formula & space group & system & theory & remark & result \\
\hline
brownmillerite In$_2$Ba$_2$O$_5$ & - & point defect Cl$_\text{O}$, 8c site (0.14, 0.05, 0.47), most favorable growth conditions for this defect & r2SCAN with HSE06 band edges & - & defect formation energy ΔH$_D$,q (q = +1, E$_F$ = E$_V$) -0.23 eV; defect formation energy ΔH$_D$,q (q = 0, E$_F$ = E$_V$) 1.93 eV \\
K$_4$B$_{10}$O$_{19}$H$_4$ & No. 15 & point defect K$_\text{i}$, growth conditions giving the lowest defect formation energy & r2SCAN with HSE06 band edges & - & defect formation energy ΔH$_D$,q (q = +1, E$_F$ = E$_V$) -1.68 eV \\
rutile HfO$_2$ & No. 136 & point defect Al$_\text{Hf}$, growth conditions giving the lowest defect formation energy & r2SCAN with HSE06 band edges & - & defect formation energy ΔH$_D$,q (q = 0, E$_F$ = E$_V$) 2.36 eV; defect formation energy ΔH$_D$,q (q = -1, E$_F$ = E$_V$) 3.31 eV \\
ZrSr$_6$O$_8$ & No. 225 & point defect N$_\text{O}$, 24e site at (0.21, 0, 0), most favorable growth conditions for the defect & r2SCAN with HSE06 band edges & further charges may be stable & defect formation energy ΔH$_D$,q (q = +2, E$_F$ = E$_V$) 0.14 eV; defect formation energy ΔH$_D$,q (q = +1, E$_F$ = E$_V$) 0.56 eV \\
BaGeOF$_4$ & No. 57 & point defect O$_\text{i}$, growth conditions giving the lowest defect formation energy & r2SCAN with HSE06 band edges & - & defect formation energy ΔH$_D$,q (q = +2, E$_F$ = E$_V$) 1.52 eV; defect formation energy ΔH$_D$,q (q = +1, E$_F$ = E$_V$) 1.65 eV \\
double perovskite TaScBa$_2$O$_6$ & - & point defect La$_\text{Ba}$, growth conditions giving the lowest defect formation energy & r2SCAN with HSE06 band edges & further charges may be stable & defect formation energy ΔH$_D$,q (q = +1, E$_F$ = E$_V$) -3.62 eV \\
Cu2WO4 & P-1 & Fe on Cu's site, site 2i at 0.22 0.7 0.4, in the growth that favours it most & r2SCAN with HSE06 band edges & - & defect formation energy ΔH$_D$,q (q = +1, E$_F$ = E$_V$) 0.49 eV \\
ZrBaN$_2$ & No. 129 & point defect S$_\text{N}$, 2c site (0.25, 0.25, 0.68), most favorable growth conditions for this defect & r2SCAN with HSE06 band edges & further charges may be stable & defect formation energy ΔH$_D$,q (q = +1, E$_F$ = E$_V$) -0.30 eV; defect formation energy ΔH$_D$,q (q = 0, E$_F$ = E$_V$) 1.77 eV \\
HgNO$_4$H & No. 14 & point defect Hg$_\text{i}$, equilibrated with the crystal's decomposition phases & r2SCAN+rVV10 with HSE06 band edges & further charges may be stable & defect formation energy ΔH$_D$,q (q = +1, E$_F$ = E$_V$) 0.12 eV \\
Al$_6$NaRb$_2$F$_{21}$ & No. 5 & aluminum-site vanadium, 4c site (0.19, 0.22, 0.31), most favorable growth conditions for this defect & r2SCAN with HSE06 band edges & By its imaginary polar vibration the perfect crystal would distort at 0 K, and these numbers are for the undistorted form & defect formation energy ΔH$_D$,q (q = +2, E$_F$ = E$_V$) -5.07 eV; defect formation energy ΔH$_D$,q (q = +1, E$_F$ = E$_V$) -3.62 eV; defect formation energy ΔH$_D$,q (q = 0, E$_F$ = E$_V$) 0.22 eV; defect formation energy ΔH$_D$,q (q = -1, E$_F$ = E$_V$) 7.13 eV \\
Mg2SiO4 & P-3m1 & Cl on O's site, site 6i at 0.19 0.81 0.22, in the growth that favours it most & r2SCAN with HSE06 band edges & - & defect formation energy ΔH$_D$,q (q = +1, E$_F$ = E$_V$) -1.90 eV; defect formation energy ΔH$_D$,q (q = -1, E$_F$ = E$_V$) 8.34 eV \\
ferroelectric TaLiO$_3$ & - & point defect C$_\text{O}$, growth conditions giving the lowest defect formation energy & r2SCAN with HSE06 band edges & further charges may be stable & defect formation energy ΔH$_D$,q (q = +1, E$_F$ = E$_V$) 1.54 eV \\
K2Ge(IO3)6 & R-3 & Ga on Ge's site, in equilibrium with the phases into which the crystal would decompose & r2SCAN with HSE06 band edges & - & defect formation energy ΔH$_D$,q (q = +2, E$_F$ = E$_V$) -0.58 eV \\
ordered Hg$_{0.5}$Cd$_{0.5}$O & No. 166 & point defect Hg$_\text{i}$, equilibrated with the crystal's decomposition phases & r2SCAN with HSE06 band edges & further charges may be stable & defect formation energy ΔH$_D$,q (q = +2, E$_F$ = E$_V$) 0.25 eV \\
brookite TiO$_2$ & No. 61 & point defect C$_\text{O}$, 8c site (0.18, 0.51, 0.35), most favorable growth conditions for this defect & r2SCAN with HSE06 band edges & further charges may be stable & defect formation energy ΔH$_D$,q (q = +2, E$_F$ = E$_V$) -1.77 eV \\
SrZrP$_2$O$_8$ & No. 2 & point defect Sr$_\text{i}$, growth conditions giving the lowest defect formation energy & r2SCAN with HSE06 band edges & further charges may be stable & defect formation energy ΔH$_D$,q (q = +1, E$_F$ = E$_V$) 0.24 eV; defect formation energy ΔH$_D$,q (q = 0, E$_F$ = E$_V$) 5.46 eV \\
Pb$_2$B$_2$O$_5$ & No. 1 & point defect C$_\text{O}$, 1a site at x = 0.9, y = 0.43, z = 0.41, growth conditions giving the lowest defect formation energy & r2SCAN with HSE06 band edges & further charges may be stable & defect formation energy ΔH$_D$,q (q = +2, E$_F$ = E$_V$) -0.08 eV \\
ScOCl & Pmmn & Se on Cl's site, in the growth that favours it most & r2SCAN+rVV10 with HSE06 band edges & further charges may be stable & defect formation energy ΔH$_D$,q (q = +2, E$_F$ = E$_V$) -1.30 eV \\
cubic ZrOS & - & point defect Zr$_\text{i}$, growth conditions giving the lowest defect formation energy & r2SCAN with HSE06 band edges & - & defect formation energy ΔH$_D$,q (q = -4, E$_F$ = E$_V$) 21.84 eV \\